Simulation summary

Formula & Space group & Case & Method & n$_{BSE}$(589 nm) \\
\hline
Zn2HfSnO6 & R3 & 1 + 1 superlattice & HSE06+BSE & 2.101 \\